According to HISS + transition-state theory with a kT/h prefactor, a regular O atom near the interface of amorphous HfO2 on amorphous In2O3 (0.5 Å into the amorphous In2O3 from interface 2, total charge +1, reaction: O-H → H on another O, sought towards the channel's middle) (remark: one path at one site in one model; not checked against measurements) has a common logarithm of the forward rate coefficient in s⁻¹, with zero-point correction, at 125 °C of 8.6 and a common logarithm of the forward rate coefficient in s⁻¹, with zero-point correction, at 400 °C of 10.6.
At the r2SCAN+rVV10//rev-vdW-DF2 level, an adlayer of dmap on Cu(111) (0.9 nm² cell, dmap: 1-dimethylamino-2-propoxide) (remark: not checked against measurements; the surface itself rearranges; at best metastable in rev-vdW-DF2; a forced packing, past saturation) shows an average formation energy per adsorbate at a coverage of 5.5 nm⁻², relative to gas-phase CH4, H2O, NH3 and H2 of 5.64 eV.